Calculated properties

Ga5Al3P4As4 (space group R3m) | MACE-MPA-0 (machine-learned potential) (remark: without LO-TO splitting) | highest phonon wavenumber at q = 0 (without LO–TO splitting) 427 cm^-1
GeSi2O6 (space group C2), +1.6% biaxial strain in the (100) plane | rigid-ion Morse (force field) | mean atomic volume 14.1 Å³ per atom
ordered Ga₀.₇₅Al₀.₂₅N (space group Cm, no. 8), -1% biaxial strain in the (010) plane | DFT-PBE | energy relative to the unstrained structure 2.762 meV/atom | direction-averaged in-plane stress σip (positive for tension) -3.754 GPa
Zr2SbSi3 (space group C2/m), on the lattice of Zr2GeSi3 | DFT-PBE | mean nearest-neighbor separation 2.542 Å | average of the 8 shortest interatomic distances from the Sb site 2.842 Å
barium strontium vanadium oxide (BaSrV₂O₆) (space group P-6m2, no. 187) | optB88-vdW | calculated band gap 0.00 eV
ordered Mg₀.₁₂₅Cd₀.₈₇₅O (space group P3m1, no. 156) | HSE03 | calculated minimum direct band gap 0.893 eV
lead germanide (PbGe₇) (space group P3m1, no. 156) | rSCAN (remark: doubtful: it includes the strain energy of another functional's geometry) | ΔHf 0.12 eV/atom
Al₃NPSb (space group P3m1, no. 156) | LAK | mean atomic volume 19.8 Å³ per atom
SnSiO4 (space group P2), +0.75% uniaxial strain along [010] | DFT-PBE | conduction-band effective mass 0.52 m_e
ordered Ge₀.₅Si₀.₅O₂ (space group P-6m2, no. 187), at 4 GPa | PBE0 | calculated minimum direct band gap 7.264 eV
bismuth vanadium oxide (BiVO₃) (space group P4mm, no. 99) | DFT (LDA) | net spin moment 0.36 μB per atom
strontium bismuth oxide (Sr₂Bi₂O₅) (space group P2₁/c, no. 14) | HSE06@PBE | calculated band gap 3.17 eV